DFT results

When a (111)-oriented surface of antifluorite lithium sulfide (Fm-3m, No. 225) (6.6-Å-thick slab) is calculated with DFT-PBEsol, the surface energy is 0.38 J/m². When a (100)-oriented surface of tetragonal Fe1 Li1 P1 (P4/nmm, No. 129) (9.1-Å-thick slab) is calculated with PET-OMat-S (machine-learned potential), the surface energy is 1.51 J/m². We ran MACE-MPA-0 (machine-learned potential) on a (100)-oriented surface of tetragonal Nb1 O4 Ti1 (I-4m2, No. 119) (7.8-Å-thick slab) and found that its surface energy is 0.66 J/m². When a (10-10)-oriented surface of wurtzite indium arsenide (P6_3mc, No. 186) (14.9-Å-thick slab) is calculated with PET-OMAD-S (machine-learned potential), the surface energy is 0.47 J/m². In the lab, InAs (F-43m) shows a surface energy of 0.43 J/m² (single crystal, (110) face, indentation).